Computed values

According to r2SCAN+rVV10, monoclinic CsRbGeSe2S (space group No. 12) has a heat of formation of -1.08 eV atom⁻¹. At the r2SCAN level, cubic Sr3Pd20P6 (space group No. 225) shows a heat of formation of -0.66 eV atom⁻¹. At the r2SCAN+U+rVV10 level, orthorhombic Cs2FeSnBr6 (space group No. 71) shows a heat of formation of -1.35 eV atom⁻¹. According to r2SCAN, Zr2Cu2Al (space group Cmmm) has a heat of formation of -0.32 eV atom⁻¹. According to r2SCAN, monoclinic Na3Nd2ErS6 (space group No. 12) has a heat of formation of -2.10 eV atom⁻¹. At the r2SCAN level, Sc8RuSn2 (space group Immm) shows a heat of formation of -0.47 eV atom⁻¹. According to r2SCAN, tetragonal Ca2Pd3P4 (space group No. 139) has a heat of formation of -0.79 eV atom⁻¹. At the r2SCAN level, tetragonal ScMgHf (space group No. 129) shows a heat of formation of -0.01 eV atom⁻¹. According to r2SCAN+U, monoclinic Li4BiCoO6 (space group No. 5) has a heat of formation of -1.73 eV atom⁻¹. At the r2SCAN level, Na3NdEr2S6 (space group C2/m) shows a heat of formation of -2.12 eV atom⁻¹. At the r2SCAN level, hexagonal RbNaHg4 (space group No. 191) shows a heat of formation of -0.28 eV atom⁻¹. According to r2SCAN, hexagonal SrPt4B (space group No. 191) has a heat of formation of -0.71 eV atom⁻¹. At the r2SCAN level, tetragonal CaAg4Al2 (space group No. 139) shows a heat of formation of -0.22 eV atom⁻¹. At the r2SCAN level, SrAg5Al2 (space group Immm) shows a heat of formation of -0.12 eV atom⁻¹. According to r2SCAN+U, orthorhombic CeCmZr2O7 (space group No. 74) has a heat of formation of -3.82 eV atom⁻¹. Experiment gives K2CrCl4 (phase not stated) a formation enthalpy of -303.6 kcal/mol. At the r2SCAN+U+rVV10 level, K2CrCl4 (space group P4/mmm) shows a heat of formation of -1.85 eV atom⁻¹. At the r2SCAN level, cubic ZrCoIrGa (space group No. 216) shows a heat of formation of -0.66 eV atom⁻¹. According to r2SCAN+rVV10, CsBaTmCl6 (space group P-31c) has a heat of formation of -2.70 eV atom⁻¹. At the r2SCAN level, orthorhombic FeAl3Si2 (space group No. 60) shows a heat of formation of -0.15 eV atom⁻¹. According to r2SCAN, cubic V6PtAs (space group No. 200) has a heat of formation of -0.46 eV atom⁻¹. According to r2SCAN, K3EuV2O8 (space group P21/m) has a heat of formation of -2.68 eV atom⁻¹. According to r2SCAN+rVV10, monoclinic Rb2KTlBr4 (space group No. 10) has a heat of formation of -1.71 eV atom⁻¹. At the r2SCAN level, monoclinic Rb3K2NpO6 (space group No. 12) shows a heat of formation of -2.19 eV atom⁻¹. According to r2SCAN, ZrNiSi (space group Pnma) has a heat of formation of -0.94 eV atom⁻¹.